Simulation summary

Calculations on VAu5O4 [P2/c, monoclinic] (spin-restricted) with r²SCAN+U yield a volume of 16.1 Å³/atom.